Calculated properties

r²SCAN+D3(BJ) run on TiSn2Pt2Se10 [#12] (remark: doubtful: the gap is so narrow that the bands may be crossed or inverted) finished: calculated Eg = 0.0 eV
mBEEF run on TaNi7 [Fm-3m] finished: near-Fermi-level density of states (DOS, window half-width ≈ 0.4 eV) = 0.781 states/eV per atom, spin polarization around the Fermi energy = -64.36 %, maximum local spin moment = 1.014 μB